With r²SCAN, we obtain for a carbon interstitial in baddeleyite-type hafnium(IV) oxide (N↑ − N↓ equivalent to 1 μB at q = +1 and 0 μB at q = 0) a mass-weighted displacement ΔQ between the charge states (+1/0) of 2.59 amu^½ Å and a largest displacement of an atom between the charge states (+1/0) of 0.28 Å.